Relaxed structures from a DFT study of these cases:
- an O vacancy with added 2 H near the interface of amorphous ZrO2 on amorphous Al2O3
- an O vacancy near the interface of amorphous ZrO2 on amorphous Al2O3

They can include metastable forms and reference structures, such as a clean host or a free molecule. Learned potentials proposed many of the starting structures, and made any amorphous part.

A periodic cell (Al52H2O157Zr40, charge +4), relaxed in HSE06:
251
Lattice="11 0 0 0 11 0 0 0 23.5601" pbc="T T T"
O 0.707 4.496 0.136
Zr 0.005 6.525 0.174
Zr 1.094 9.442 0.33
Zr 4.601 2.198 0.406
O 2.289 0.112 0.533
O 9.603 3.054 0.52
O 3.824 5.348 0.513
O 7.004 7.2 0.481
Zr 8.11 1.77 0.792
O 9.936 8.174 1.017
Zr 7.968 8.847 1.028
Zr 4.425 9.966 1.053
O 8.495 10.899 1.409
O 1.389 7.593 1.455
O 4.316 7.691 1.455
O 0.859 1.917 1.632
O 7.409 4.944 1.554
O 6.24 9.747 1.763
Zr 5.369 5.716 1.901
O 4.314 1.001 1.974
O 4.964 3.606 2.051
Zr 0.03 3.769 2.147
O 10.182 5.745 2.09
O 0.608 9.903 2.288
O 6.947 1.593 2.6
Zr 2.01 0.533 2.714
O 3.203 9.762 2.68
Zr 10.658 8.1 2.96
O 1.641 4.276 3.09
O 8.483 8.929 3.094
Zr 2.958 7.815 3.235
Zr 8.341 5.31 3.308
O 3.952 6.032 3.396
O 6.705 6.654 3.369
Zr 7.421 10.732 3.352
Zr 5.176 2.304 3.56
O 9.511 3.56 3.567
O 1.2 7.075 3.989
O 3.318 1.441 4.117
O 9.002 0.7 4.22
O 6.974 3.907 4.224
O 9.419 6.934 4.341
O 0.925 0.753 4.406
O 6.094 9.543 4.465
Zr 2.759 4.836 4.608
Zr 7.525 7.896 4.839
O 4.444 3.717 4.851
O 10.905 8.98 4.885
Zr 8.377 2.508 4.975
O 3.48 8.255 5.15
O 6.447 1.443 5.199
Zr 10.373 10.802 5.473
O 1.772 3.305 5.632
O 7.558 5.944 5.741
O 8.499 9.599 5.703
Zr 2.314 1.351 5.88
Zr 0.062 7.12 5.878
Zr 5.907 4.655 6.047
O 1.687 5.82 6.114
Zr 4.847 9.319 6.079
O 10.032 1.922 6.295
O 10.273 5.207 6.311
O 4.115 0.319 6.418
O 4.23 5.789 6.44
O 6.55 8.219 6.631
O 7.809 3.465 6.697
O 1.263 10.828 6.658
Zr 5.793 1.28 7.214
Zr 0.76 4.081 7.183
O 1.128 8.056 7.396
O 5.153 3.176 7.452
Zr 8.532 5.285 7.471
Zr 2.923 6.818 7.572
Zr 7.872 9.583 7.604
O 9.933 10.452 7.56
O 9.43 7.329 7.664
O 7.736 0.767 7.814
O 5.875 10.232 7.817
O 1.746 2.295 7.949
O 6.501 5.277 8.041
O 3.858 8.616 7.971
Zr 9.546 1.552 8.236
O 10.031 3.749 8.433
Zr 0.799 9.943 8.352
O 1.603 5.372 8.513
O 4.661 1.143 9.12
Zr 5.194 4.274 9.204
O 4.021 6.027 9.299
Zr 4.334 10.097 9.325
O 2.374 10.718 9.427
O 10.943 0.657 9.524
O 8.506 9.135 9.535
O 8.57 5.702 9.568
Zr 9.764 7.513 9.697
Zr 2.335 1.863 9.831
O 3.373 3.647 10.026
O 0.256 8.796 10.036
O 8.975 2.154 10.118
O 6.276 3.07 10.409
O 2.266 7.333 10.372
O 0.924 3.544 10.525
Zr 9.716 3.994 10.512
Zr 2.083 5.285 10.468
O 6.323 7.713 10.642
O 5.982 10.372 10.569
O 10.879 5.939 10.94
Al 7.425 6.216 10.92
Zr 4.38 7.142 10.961
Zr 5.754 1.285 11.122
O 5.835 5.359 11.149
O 3.737 9.108 11.152
O 3.801 1.32 11.449
Zr 7.483 9.283 11.432
Zr 10.139 0.855 11.46
O 8.647 7.453 11.525
Zr 1.624 8.931 11.613
O 1.323 1.369 11.708
O 8.192 4.654 11.801
O 8.055 0.348 11.9
Al 6.567 3.98 12.132
O 10.232 2.807 12.196
O 3.364 5.941 12.197
Al 0.981 3.08 12.312
O 10.908 10.087 12.269
Al 0.063 6.157 12.717
O 6.471 2.284 12.791
Al 2.786 1.141 12.905
O 1.019 4.74 13.029
H 8.971 6.624 12.975
O 1.222 7.459 12.973
O 6.886 9.024 13.269
O 2.103 10.419 13.338
Al 7.993 1.402 13.483
O 2.261 2.77 13.538
O 9.492 6.042 13.59
O 9.761 0.802 13.736
O 6.674 4.754 13.82
Al 2.837 6.557 13.818
O 4.25 0.592 13.878
Al 0.253 10.681 14.026
O 3.522 8.211 14.144
Al 8.405 4.624 14.202
H 6.846 7.528 14.186
O 8.616 2.89 14.34
Al 3.513 9.995 14.44
O 6.974 0.519 14.664
O 4.412 5.973 14.676
Al 1.581 4.024 14.803
Al 6.823 9.765 14.843
O 0.778 1.178 15.038
Al 5.411 1.331 14.951
Al 10.18 2.154 15.005
O 6.662 7.276 15.117
Al 5.523 4.751 15.184
O 1.965 5.785 15.223
O 10.814 3.885 15.342
Al 4.802 7.628 15.303
O 5.242 3.018 15.427
O 10.735 9.661 15.364
O 5.144 9.534 15.452
O 8.161 9.223 15.849
O 8.385 5.253 15.928
O 2.909 10.707 15.941
Al 2.087 1.282 16.229
O 2.328 3.123 16.162
Al 8.185 7.416 16.195
O 9.549 1.265 16.409
O 9.939 7.116 16.364
Al 9.292 10.461 16.526
Al 10.209 5.189 16.57
O 5.142 0.934 16.746
Al 0.028 8.492 16.669
O 5.849 4.893 17.029
Al 2.162 6.221 16.984
O 4.307 7.489 16.96
Al 4.3 10.344 17.109
Al 5.455 2.632 17.205
O 1.592 7.92 17.311
O 7.205 2.857 17.497
Al 7.636 4.659 17.507
O 0.637 5.509 17.535
Al 8.491 1.7 17.725
O 7.333 7.207 17.727
O 7.989 0.023 17.795
O 10.326 9.743 17.789
O 2.445 1.494 17.924
Al 2.505 3.344 17.954
O 9.493 4.334 18.022
O 3.143 5.174 18.02
Al 5.615 7.763 18.085
O 5.583 9.538 18.167
O 3.011 10.073 18.4
O 4.36 3.16 18.511
Al 4.847 5.029 18.591
Al 2.137 8.652 18.85
Al 6.995 10.224 18.962
O 1.115 3.547 19.097
Al 0.114 5.065 19.237
O 9.098 2.055 19.305
O 7.594 5.11 19.25
O 5.295 6.617 19.356
Al 10.665 10.377 19.417
Al 2.622 0.498 19.464
Al 8.017 6.917 19.479
O 9.754 6.793 19.65
O 7.666 8.8 19.718
O 0.811 0.635 19.753
Al 8.778 3.82 19.765
O 0.656 8.972 19.797
O 1.113 6.219 20.207
O 3.01 7.922 20.18
O 6.665 0.438 20.261
O 2.701 2.026 20.431
Al 0.938 2.328 20.372
O 5.274 4.427 20.38
Al 3.921 3.232 20.596
Al 0.006 7.546 20.601
O 9.394 10.765 20.551
Al 8.237 1.279 20.708
O 10.23 4.203 20.714
O 3.683 10.648 20.779
O 7.801 3.025 21.044
Al 2.667 6.312 21.038
Al 5.714 6.04 21.125
O 7.263 6.923 21.183
Al 5.234 0.274 21.435
O 2.939 4.536 21.371
Al 7.2 8.653 21.417
Al 3.918 8.903 21.37
O 5.01 2.221 21.6
O 5.624 9.36 21.636
Al 6.345 3.418 21.842
O 4.34 6.932 21.902
O 0.409 2.396 22.088
O 0.075 8.046 22.313
Al 9.473 10.601 22.308
O 8.43 0.998 22.482
O 6.355 5.028 22.537
Al 10.309 3.829 22.55
O 8.338 9.277 22.596
O 1.988 6.378 22.755
O 9.385 5.471 22.935
O 0.017 10.912 23.047
Al 2.48 4.529 23.136
O 3.127 8.873 23.071
O 5.052 0.313 23.216
O 2.741 2.752 23.432
Al 1.24 1.512 23.459
O 6.537 2.668 23.512
Al 7.702 5.681 23.469
Al 3.484 7.068 23.533

A periodic cell (Al52H2O157Zr40, charge +4), relaxed in HSE06:
251
Lattice="11 0 0 0 11 0 0 0 23.5601" pbc="T T T"
O 0.707 4.494 0.136
Zr 0.007 6.525 0.174
Zr 1.092 9.441 0.332
Zr 4.602 2.195 0.406
O 2.288 0.111 0.533
O 9.602 3.054 0.518
O 3.823 5.349 0.515
O 7.008 7.198 0.481
Zr 8.11 1.77 0.79
O 9.942 8.176 1.018
Zr 7.972 8.844 1.028
Zr 4.426 9.964 1.053
O 8.495 10.9 1.408
O 1.395 7.591 1.452
O 4.318 7.692 1.454
O 0.858 1.918 1.631
O 7.411 4.944 1.557
O 6.243 9.744 1.759
Zr 5.371 5.718 1.901
O 4.318 1 1.974
O 4.965 3.607 2.05
Zr 0.031 3.77 2.148
O 10.185 5.748 2.091
O 0.611 9.9 2.29
O 6.948 1.596 2.6
Zr 2.011 0.533 2.713
O 3.206 9.765 2.681
Zr 10.661 8.094 2.965
O 1.641 4.275 3.091
O 8.484 8.929 3.095
Zr 2.958 7.817 3.235
Zr 8.343 5.313 3.312
Zr 7.422 10.734 3.344
O 3.953 6.035 3.395
O 6.706 6.655 3.372
Zr 5.175 2.31 3.561
O 9.511 3.559 3.564
O 1.206 7.071 3.988
O 3.312 1.452 4.111
O 8.997 0.699 4.226
O 6.978 3.913 4.228
O 9.42 6.936 4.344
O 0.924 0.753 4.404
O 6.097 9.552 4.463
Zr 2.757 4.844 4.607
Zr 7.526 7.9 4.843
O 4.446 3.726 4.851
O 10.91 8.977 4.888
Zr 8.38 2.511 4.976
O 3.481 8.262 5.148
O 6.442 1.454 5.203
Zr 10.374 10.799 5.473
O 1.778 3.312 5.637
O 7.563 5.95 5.747
O 8.507 9.59 5.706
Zr 2.31 1.356 5.877
Zr 0.058 7.118 5.891
Zr 5.909 4.668 6.049
O 1.691 5.827 6.12
Zr 4.844 9.332 6.074
O 10.034 1.925 6.295
O 10.278 5.186 6.293
O 4.109 0.335 6.408
O 4.237 5.803 6.442
O 6.547 8.233 6.633
O 7.809 3.464 6.701
O 1.261 10.834 6.661
Zr 5.785 1.299 7.208
Zr 0.768 4.088 7.188
O 1.135 8.066 7.396
O 5.149 3.196 7.458
Zr 8.544 5.279 7.473
Zr 2.928 6.832 7.574
Zr 7.859 9.612 7.602
O 9.927 10.464 7.555
O 9.475 7.286 7.66
O 7.729 0.785 7.819
O 5.864 10.256 7.803
O 1.749 2.298 7.955
O 6.513 5.285 8.044
O 3.861 8.63 7.967
Zr 9.545 1.563 8.235
O 10.039 3.761 8.436
Zr 0.792 9.953 8.356
O 1.612 5.383 8.517
O 4.632 1.164 9.116
Zr 5.205 4.291 9.208
O 4.032 6.04 9.303
Zr 4.331 10.113 9.321
O 2.365 10.719 9.44
O 10.922 0.65 9.527
O 8.511 9.118 9.498
O 8.572 5.696 9.58
Zr 9.772 7.511 9.693
Zr 2.366 1.872 9.83
O 3.387 3.662 10.036
O 0.257 8.798 10.036
O 8.981 2.176 10.12
O 6.285 3.084 10.415
O 2.277 7.348 10.372
O 0.933 3.559 10.525
Zr 9.727 4.005 10.519
Zr 2.094 5.298 10.469
O 6 10.399 10.522
O 6.328 7.717 10.61
O 10.886 5.949 10.942
Al 7.431 6.231 10.923
Zr 4.39 7.161 10.963
Zr 5.774 1.296 11.125
O 5.847 5.374 11.17
O 3.749 9.125 11.153
Zr 7.477 9.294 11.416
Zr 10.138 0.869 11.461
O 3.824 1.325 11.462
O 8.649 7.466 11.526
Zr 1.63 8.946 11.606
O 1.341 1.38 11.697
O 8.204 4.661 11.836
O 8.052 0.38 11.886
Al 6.572 3.994 12.141
O 10.246 2.818 12.204
O 3.372 5.951 12.195
Al 0.995 3.089 12.308
O 10.91 10.099 12.263
Al 0.073 6.168 12.717
O 6.47 2.305 12.806
Al 2.795 1.145 12.907
O 1.03 4.751 13.031
H 8.982 6.643 12.983
O 1.229 7.47 12.97
O 6.807 9.114 13.192
O 2.103 10.422 13.336
Al 7.985 1.392 13.49
O 2.266 2.773 13.541
O 9.505 6.059 13.596
O 9.758 0.802 13.734
Al 2.833 6.557 13.813
O 4.248 0.587 13.891
O 6.684 4.813 13.852
Al 0.251 10.681 14.023
O 3.512 8.207 14.15
Al 8.435 4.618 14.19
O 8.608 2.885 14.346
H 6.714 6.726 14.335
Al 3.508 9.991 14.441
O 6.978 0.492 14.669
O 4.425 5.969 14.672
Al 1.58 4.025 14.805
Al 6.814 9.713 14.806
O 0.777 1.176 15.038
Al 5.419 1.299 14.969
Al 10.178 2.148 15.004
O 6.643 7.276 15.13
Al 5.496 4.719 15.21
O 1.976 5.784 15.226
O 10.806 3.889 15.333
Al 4.789 7.632 15.307
O 5.244 2.992 15.434
O 10.728 9.656 15.356
O 5.142 9.517 15.463
O 8.151 9.198 15.832
O 8.385 5.267 15.921
O 2.907 10.7 15.945
Al 2.086 1.277 16.229
O 2.324 3.121 16.164
Al 8.189 7.398 16.191
O 9.543 1.254 16.403
O 9.946 7.113 16.369
Al 9.274 10.448 16.514
Al 10.215 5.194 16.571
Al 0.028 8.493 16.667
O 5.144 0.915 16.763
O 5.845 4.88 17.034
Al 2.174 6.224 16.989
O 4.287 7.476 16.964
Al 4.297 10.329 17.115
Al 5.457 2.611 17.219
O 1.589 7.919 17.313
O 7.207 2.85 17.495
Al 7.638 4.654 17.503
O 0.645 5.504 17.535
Al 8.487 1.687 17.721
O 7.333 7.203 17.729
O 7.979 0.012 17.787
O 10.316 9.742 17.782
O 2.444 1.491 17.925
Al 2.501 3.34 17.956
O 9.491 4.333 18.013
O 3.146 5.163 18.024
Al 5.607 7.745 18.082
O 5.577 9.519 18.174
O 3.007 10.069 18.403
O 4.362 3.148 18.518
Al 4.848 5.014 18.6
Al 2.132 8.649 18.853
Al 6.991 10.213 18.96
O 1.111 3.543 19.098
Al 0.114 5.064 19.237
O 7.592 5.103 19.246
O 9.096 2.049 19.3
O 5.29 6.605 19.358
Al 10.659 10.374 19.411
Al 2.619 0.495 19.465
Al 8.017 6.913 19.477
O 9.756 6.783 19.648
O 7.674 8.798 19.72
O 0.808 0.631 19.75
Al 8.776 3.814 19.761
O 0.648 8.968 19.793
O 1.113 6.216 20.207
O 3.007 7.921 20.182
O 6.662 0.433 20.256
O 2.696 2.022 20.434
Al 0.933 2.324 20.372
O 5.275 4.42 20.387
O 9.393 10.764 20.55
Al 3.917 3.225 20.602
Al 0.003 7.542 20.601
Al 8.234 1.274 20.705
O 10.227 4.198 20.711
O 3.682 10.645 20.78
O 7.797 3.019 21.039
Al 2.667 6.31 21.04
Al 5.713 6.037 21.128
O 7.261 6.919 21.18
Al 5.234 0.27 21.434
O 2.939 4.533 21.372
Al 7.202 8.65 21.417
Al 3.918 8.901 21.371
O 5.01 2.215 21.601
O 5.625 9.356 21.633
Al 6.344 3.416 21.84
O 4.34 6.93 21.903
O 0.408 2.394 22.088
O 0.073 8.043 22.312
Al 9.472 10.6 22.306
O 8.428 0.996 22.48
Al 10.309 3.828 22.549
O 6.358 5.025 22.538
O 8.339 9.275 22.596
O 1.988 6.376 22.754
O 9.386 5.47 22.934
O 0.016 10.911 23.047
Al 2.481 4.528 23.138
O 3.127 8.873 23.071
O 5.053 0.309 23.216
O 2.743 2.751 23.432
Al 1.24 1.511 23.459
O 6.537 2.667 23.51
Al 7.705 5.676 23.472
Al 3.482 7.069 23.535

A periodic cell (Al52H2O157Zr40, charge +3, net moment 1 μB), relaxed in HSE06:
251
Lattice="11 0 0 0 11 0 0 0 23.5601" pbc="T T T"
O 0.715 4.511 0.134
Zr 0.003 6.53 0.218
Zr 1.142 9.482 0.308
Zr 4.622 2.225 0.445
O 2.329 0.149 0.515
O 9.615 3.06 0.536
O 3.858 5.38 0.533
O 6.937 7.193 0.478
Zr 8.112 1.781 0.807
O 9.823 8.089 1.057
Zr 7.912 8.836 1.057
Zr 4.417 10.005 1.063
O 8.483 10.902 1.392
O 1.326 7.668 1.458
O 4.308 7.746 1.473
O 0.866 1.921 1.643
O 7.433 4.971 1.57
O 6.215 9.762 1.8
Zr 5.404 5.74 1.928
O 4.317 1.026 2.003
O 5.001 3.624 2.038
O 10.191 5.691 2.087
Zr 10.994 3.762 2.166
O 0.568 9.984 2.23
O 6.953 1.626 2.596
O 3.166 9.812 2.672
Zr 2.023 0.591 2.755
Zr 10.667 8.22 2.929
O 1.654 4.285 3.024
O 8.477 8.985 3.111
Zr 8.372 5.358 3.334
Zr 3.002 7.873 3.276
O 3.963 6.095 3.403
O 6.729 6.706 3.358
Zr 7.424 10.777 3.354
Zr 5.18 2.34 3.605
O 9.532 3.581 3.622
O 1.227 7.089 3.941
O 3.3 1.548 4.135
O 7.015 3.972 4.213
O 8.984 0.693 4.296
O 9.474 6.991 4.314
O 0.963 0.747 4.463
Zr 2.725 4.844 4.548
O 6.138 9.656 4.52
O 4.47 3.868 4.728
O 0.007 9.067 4.827
Zr 7.534 7.961 4.877
Zr 8.369 2.528 5.044
O 3.517 8.371 5.146
O 6.434 1.577 5.229
Zr 10.4 10.835 5.543
O 1.761 3.353 5.631
O 7.584 6.047 5.734
Zr 0.164 7.169 5.752
O 8.627 9.499 5.754
Zr 2.331 1.393 5.967
Zr 5.939 4.74 5.967
O 1.746 5.862 6.08
Zr 4.838 9.465 6.15
O 10.068 1.978 6.291
O 4.155 0.424 6.405
O 10.288 5.443 6.479
O 4.279 5.893 6.512
O 7.792 3.571 6.702
O 6.503 8.338 6.661
O 1.304 10.858 6.774
O 4.954 3.284 7.184
Zr 0.763 4.137 7.208
Zr 5.843 1.424 7.36
O 1.076 8.05 7.367
O 7.84 0.788 7.576
Zr 8.518 5.37 7.571
Zr 2.949 6.87 7.581
Zr 7.912 9.588 7.637
O 9.972 10.47 7.62
O 1.674 2.346 7.934
O 6.473 5.369 8
O 8.95 7.548 7.953
O 3.768 8.728 7.958
O 5.867 10.358 7.978
Zr 9.577 1.608 8.248
O 10.087 3.719 8.421
Zr 0.765 9.836 8.417
O 1.622 5.455 8.515
Zr 5.125 4.287 8.965
O 4.145 1.087 9.117
O 6.255 2.461 9.143
H 6.138 7.804 9.318
O 4.069 6.111 9.42
O 0.058 0.774 9.537
Zr 4.304 10.075 9.46
O 8.688 5.563 9.597
O 8.447 9.484 9.66
O 2.232 10.467 9.735
Zr 2.203 1.784 9.83
O 3.272 3.643 9.8
Zr 9.455 7.486 9.949
O 8.988 2.177 10.128
O 5.811 8.341 10.051
O 0.1 8.727 10.062
Zr 2.131 5.276 10.449
O 2.269 7.384 10.45
O 0.882 3.656 10.647
Zr 9.689 4.058 10.585
Zr 5.443 1.827 10.83
O 5.782 10.854 10.797
O 5.639 4.085 10.975
O 10.715 6.062 11.087
Zr 4.255 7.275 11.113
Zr 7.36 9.714 11.295
O 3.715 9.155 11.382
Zr 10.187 0.884 11.457
O 3.627 1.642 11.52
O 8.28 7.756 11.546
Zr 1.521 8.995 11.605
O 1.252 1.407 11.81
O 8.183 0.424 11.987
O 8.391 4.487 12.156
O 3.291 5.874 12.232
O 10.195 2.737 12.276
Al 6.694 4.311 12.28
O 10.882 10.095 12.318
Al 0.893 3.165 12.405
O 6.537 2.395 12.721
Al 10.846 6.28 12.858
Al 2.711 1.234 12.985
O 1.176 7.486 13.046
O 0.73 4.79 13.213
Al 7.641 7.311 13.178
O 7.097 9.074 13.213
O 2.08 10.436 13.376
H 5.93 2.536 13.463
Al 8.088 1.387 13.558
O 2.206 2.896 13.585
O 9.191 6.355 13.706
Al 2.766 6.571 13.842
O 4.186 0.66 13.926
O 9.773 0.76 13.889
O 6.678 4.746 13.982
O 3.599 8.182 14.111
Al 0.266 10.676 14.069
Al 8.491 4.625 14.17
Al 3.511 9.982 14.417
O 8.616 2.866 14.465
O 6.958 0.492 14.644
O 4.403 5.902 14.7
Al 6.902 9.693 14.839
Al 1.52 4.059 14.869
O 6.8 7.345 14.928
O 0.835 1.185 15.062
Al 10.201 2.135 15.092
Al 5.356 1.083 15.15
Al 4.944 7.562 15.19
Al 5.455 4.654 15.259
O 1.951 5.803 15.279
O 5.296 2.87 15.432
O 5.197 9.611 15.384
O 10.791 9.653 15.426
O 10.798 3.855 15.477
O 8.223 9.206 15.881
O 8.404 5.238 15.977
O 2.952 10.676 15.969
Al 8.211 7.338 16.136
O 2.347 3.132 16.199
Al 2.122 1.27 16.259
O 9.974 7.091 16.413
O 9.635 1.242 16.513
Al 10.2 5.181 16.638
Al 9.338 10.443 16.567
Al 0.045 8.468 16.715
O 5.143 0.87 16.917
O 4.429 7.548 16.861
Al 2.138 6.203 17.024
O 5.83 4.806 17.058
Al 4.292 10.241 17.159
Al 5.484 2.599 17.266
O 1.617 7.903 17.36
Al 7.644 4.639 17.53
O 7.231 2.827 17.562
O 0.634 5.497 17.602
O 7.371 7.166 17.705
O 8.005 0.014 17.815
Al 8.532 1.683 17.779
O 10.345 9.713 17.844
O 2.44 1.484 17.957
Al 2.506 3.336 17.986
O 3.155 5.187 18.046
Al 5.674 7.735 18.049
O 9.498 4.315 18.084
O 5.602 9.501 18.196
O 3 10.049 18.439
O 4.352 3.148 18.539
Al 4.845 5.013 18.624
Al 2.123 8.637 18.903
Al 7.005 10.215 18.975
O 1.129 3.546 19.145
Al 0.114 5.06 19.296
O 7.586 5.102 19.271
O 5.313 6.616 19.337
O 9.148 2.034 19.355
Al 2.633 0.492 19.492
Al 8.032 6.908 19.477
Al 10.67 10.362 19.464
O 9.766 6.776 19.682
O 7.691 8.79 19.716
O 0.822 0.617 19.79
Al 8.781 3.81 19.788
O 0.657 8.958 19.857
O 3.02 7.912 20.208
O 6.679 0.432 20.273
O 1.111 6.215 20.269
Al 0.938 2.311 20.401
O 5.256 4.436 20.393
O 2.702 2.017 20.468
Al 3.909 3.234 20.635
O 9.394 10.74 20.591
Al 8.25 1.266 20.731
O 10.223 4.201 20.748
Al 10.996 7.537 20.655
O 3.707 10.651 20.792
O 7.782 3.006 21.031
Al 5.734 6.043 21.123
Al 2.674 6.317 21.081
O 7.276 6.926 21.183
O 2.943 4.545 21.411
Al 7.219 8.654 21.418
Al 3.949 8.904 21.373
Al 5.253 0.282 21.456
O 5.015 2.225 21.613
O 5.647 9.367 21.637
Al 6.35 3.416 21.852
O 4.369 6.94 21.909
O 0.422 2.403 22.113
O 0.064 8.061 22.358
Al 9.466 10.594 22.355
O 8.441 1.006 22.497
O 6.378 5.028 22.526
Al 10.325 3.845 22.575
O 8.324 9.273 22.628
O 2.017 6.411 22.8
O 9.385 5.482 22.946
O 0.028 10.917 23.047
O 3.159 8.894 23.066
O 5.093 0.331 23.238
Al 2.496 4.558 23.181
Al 1.273 1.543 23.477
O 6.554 2.681 23.514
O 2.763 2.783 23.465
Al 7.704 5.691 23.483
Al 3.533 7.092 23.544
